Formula; Symmetry; Case; Method; Remark; Result
Ru(10-10) slab with a single Si-for-Ru substitution at 3.0 Å depth; -; -; r2SCAN+rVV10 on rescaled rev-vdW-DF2 geometries; the same calculation in rev-vdW-DF2 missed its lab check on pure metals; "formation energy of substitutional Si on the Ru site (referenced to the elemental solids) -0.28 eV; ΔE_seg (this site minus the equivalent site at 4.6 Å depth) 0.08 eV"
amorphous indium gallium zinc oxide with an atomic ratio of In:Ga:Zn = 1:3:2; -; "Zn atom (neighbours O at 2.00, 2.05, 2.06, 2.10 and 2.12 Å; nearest metal Ga at 2.96 Å), quenched structure 4, no defects"; HSE06 ΔSCF on r2SCAN geometries; "not checked against measurements; a learned potential made the glass"; Zn 2p XPS binding energy shift vs. the mean over Zn atoms in the defect-free film -0.21 eV
gas-phase dissociation NiH(dmap) → Ni(dmap) + H; -; dmap: 1-dimethylamino-2-propoxo; PBE0-D3(BJ)//ωB97X-D3(BJ); not checked against measurements; BDE(0 K) 2.81 eV
solid Mo(iPr-amd)(C5Me5)(CO)2; -; molecular crystal, orthorhombic, sp. gr. Pnma, 4 f.u. per unit cell; rev-vdW-DF2; -; "mean bond length ⟨d(Mo–C)⟩ 2.247 Å; mean bond length ⟨d(Mo–N)⟩ 2.191 Å; shortest intermolecular O···H distance 2.48 Å; shortest intermolecular C···H distance 2.79 Å; nearest C–C distance between neighbouring molecules 3.42 Å"
gas-phase reaction MgCl(NEt2) → MgCl + NEt2; -; -; r2SCAN-D4//PBE0-D3(BJ); not checked against measurements; ΔH_diss(298 K) of the bond 267.8 kJ/mol
180° domain wall on the (11-20) plane in wurtzite Al0.833Sc0.083B0.083N; -; armchair-type inversion domain boundary, one disorder realization with 240 sites; r2SCAN+rVV10; -; "single-domain lattice parameter a 3.102 Å; single-domain lattice parameter c 4.921 Å"
aqueous cleavage of the Si-O bond of Si-OH at a corner of the cage Si4O6, whose other corners bear H (a cluster model of SiO2) by H3PO4; -; microsolvated by 3 extra waters, 1 mol/L etchant, associative route; ωB97M-V/C-PCM//B3LYP-D4; this method missed its lab check; "free energy of the pre-reaction complex with respect to the isolated reactants at 25 °C 15.0 kJ/mol; relative Gibbs energy of intermediate 1 (adduct, 25 °C, separated reactants = 0) 39.1 kJ/mol; free energy of the hydrogen-transfer transition state TS2 with respect to the isolated reactants at 25 °C 41.3 kJ/mol; ΔG of the second intermediate vs. separated reactants (adduct, 25 °C) 39.1 kJ/mol; ΔG(TS3, Si–O cleavage) vs. separated reactants at 25 °C 48.9 kJ/mol; Gibbs free energy change from the separated reactants to the product complex at 25 °C 45.1 kJ/mol"
Al(CH3CH(CH3)O)(C2H5)2 bound to the Al termination of γ-TiAl(110); -; -; detailed balance with unit sticking on rev-vdW-DF2; "this method missed its lab check on binding energies; some starts fell apart, so it may be short-lived"; "log10(k_des/s⁻¹) at 200 °C -1.2; log10(k_des/s⁻¹) at 300 °C 2.5; log10(k_des/s⁻¹) at 400 °C 5.0"
HfZrO4; Pc; Y on Zr's site, polar orthorhombic phase, Hf and Zr in alternate (001) planes, charge -1, atom: Hf with 7 O at 2.04 to 2.28 Å, 3.7 Å from the defect; r2SCAN ΔSCF; "such values missed their lab check, which had only other elements; the frozen core may make Hf's shifts 10 to 20% too large"; "Hf 4f core-electron binding energy shift (ΔCEBE) relative to the pristine lattice -0.24 eV; initial-state contribution to the Hf 4f core-level shift relative to the perfect crystal -0.24 eV; core-hole screening component of the hafnium 4f XPS chemical shift vs. the defect-free crystal 0.00 eV"
bare Ta(110); -; ordered monolayer of the carboxylic acid C5H10O2 (R-COOH → RCOO* + ½ H2, R = butyl), 5.21 molecules per nm², 2 per cell; BEEF-vdW on rev-vdW-DF2 geometries; "not checked against measurements; a carboxylate has bent over, and binds through its carbon too"; ΔE_rxn per molecule (vs uncoated surface + gas, negative if favourable) -2.51 eV
H interstitial (H_i) near the interface, m-HfO2(001) on a-SiO2; -; 0.5 Å into the amorphous SiO2 from interface 2, bonded to 1 O at charge +1, bonded to 2 Hf at charge -1, Fermi level at the VBM of monoclinic HfO2, against H2 molecules; r²SCAN; "one site in one model; not checked against measurements"; "defect formation energy E_f for q = +1 -2.97 eV; defect formation energy E_f for q = -1 3.73 eV"
Rh4 supported on trimethylsilylated α-cristobalite SiO2(101) with OSiMe3 and OH surface densities of 2.4 and 2.4 nm⁻², respectively; -; lowest-energy 3D or upright configuration; r2SCAN+rVV10; "may include a change of the surface itself; an atom lies within the surface"; "shortest Rh-Rh bond length in the cluster 2.41 Å; nearest-neighbor distance to a surface H atom 1.90 Å; Q_Bader of the cluster 0.13 e; μ_spin(cluster), Hirshfeld 0.0 μ_B; cluster adhesion energy referenced to the unrelaxed gas-phase cluster in its supported shape (positive means bound) 2.57 eV"
intermediate in the aqueous cleavage of the Ga-O bond of Ga(OH)2(H2O)-OZn(OH)(H2O)2 (a cluster model of an oxide of In, Ga, Zn or Sn, such as IGZO or ITO) by HF with H3O⁺; -; "3 further explicit waters, etchant at 1 mol/L, its parts already together, a path on which the metal first binds the new group; at this point: with the bond whole and a new group other than water on the metal"; B3LYP-D4/C-PCM; -; "Ga–O_LG distance (LG: leaving group) 1.860 Å; interatomic distance between Ga and F in the new bond 1.850 Å; angle of the new bond relative to the bond to the leaving group 105 °"
4H-CSi; -; F_i–F_i complex, 4H polytype, charge 0, C1 symmetry, local vibrational mode: the highest of 2, mainly a stretch of Si-F, in a phonon gap; r²SCAN; its lab check passed, but had no case like this; isotope shift of the harmonic wavenumber (¹³C in place of ¹²C at a nearby C) -10.0 cm-1
aqueous Si–N cleavage in a silicon nitride cluster model (ring SiF2NH(SiH2NH)2, site SiF2-NH, etching species HF2⁻); -; microsolvated by 3 extra waters, 1 mol/L etchant, associative route; r2SCAN-D4/SMD//B3LYP-D4; "this method missed its lab check; the change with temperature is unreliable; ωB97M-V's Si-N barriers are far below those from measured etch rates"; log10 of the pseudo-first-order Eyring rate constant per bond in s⁻¹ at 80 °C and 1 mol/L etchant 3.1
gas-phase reaction SbMe3 + H2O → SbMe2(OH) + CH4; -; -; ωB97M-V//PBE0-D3(BJ); "not checked against measurements; the barrier from the reactants' complex may be much higher"; "Δ‡H (one step, 298 K, from separated reactants) 175.7 kJ/mol; one-step free-energy barrier at T = 298 K and p = 1 bar, measured from the isolated reactants 218 kJ/mol; one-step free-energy barrier at T = 500 K and p = 1 bar, measured from the isolated reactants 247 kJ/mol; one-step free-energy barrier at T = 700 K and p = 1 bar, measured from the isolated reactants 276 kJ/mol"
amorphous indium gallium zinc oxide with an atomic ratio of In:Ga:Zn = 1:2:1; -; "Ga atom (neighbours O at 1.83, 1.83, 1.84 and 1.89 Å; nearest metal Ga at 2.83 Å), quenched structure 2, no defects"; r2SCAN ΔSCF; "not checked against measurements; a learned potential made the glass"; Ga 2p XPS binding energy shift vs. the mean over Ga atoms in the defect-free film 0.09 eV
CF3⁻ + MgCl fragmentation channel in DEA to gaseous Mg(CF3)Cl; -; -; CCSD(T)//ωB97X-D3(BJ); not checked against measurements; thermochemical threshold Eth(0 K) 1.07 eV
gas-phase dissociative ionization e⁻ + SiMeBr → SiBr⁺ + CH3 + 2 e⁻; -; -; CCSD(T)//ωB97X-D3(BJ); not checked against measurements; thermochemical threshold Eth(0 K) 10.33 eV
Me2AlCl on silicon(100)-(2×1) with one Br atom on each dimer atom; -; coverage 0.85 per nm², reacted: split into AlCH3ClBr (with Br from the surface, unbound) and CH3 (on Si), 1 Al-C bond opened; rev-vdW-DF2//r2SCAN+rVV10; "not checked against measurements; counts from the monomer, though the vapour can be largely dimers; other products may be lower"; reaction energy for chemisorption from the gas, with reaction at the surface (negative = exothermic) -1.22 eV
one N atom replacing one O atom in amorphous In-Ga-Zn oxide (In:Ga:Zn atomic ratio 2:1:3); -; at an O site originally bonded to Ga at 1.86 Å, Zn at 1.95 Å, Ga at 1.95 Å; DD-PBE0; "a learned potential made the glass; not checked against measurements, and a related check on crystals missed; a single hole may be bound too weakly; one site in one model"; effective correlation energy U_eff -0.61 eV
3-atom Ru cluster on the bare GaAs(110) surface; -; lowest-energy motif found, surface reactions not excluded; GGA-PBEsol; "the same calculation in r2SCAN+rVV10 missed its lab check; an atom lies within the surface; it reacts with the surface, and a lower structure may well be missing"; "energy released per atom when isolated adatoms aggregate into the cluster (positive if exothermic) 1.08 eV; energy per atom relative to the bulk metal 1.17 eV; energy released per atom on forming the adsorbed cluster from free gas-phase atoms (positive if exothermic) 6.60 eV"
W; Im-3m; C_i, most favorable C site, 6-fold coordinated by W, μ_C = μ(diamond); RPBE on rescaled r2SCAN geometries; the same calculation in r2SCAN missed its lab check on heats of solution; dissolution energy neglecting zero-point vibrations 1.86 eV
adsorbed W(CH3)6 + adsorbed H → adsorbed W(CH3)5 + adsorbed CH4 on Si-terminated tetragonal WSi2(112); -; -; RPBE//rev-vdW-DF2; -; transition-state energy relative to the separately adsorbed reactants 1.30 eV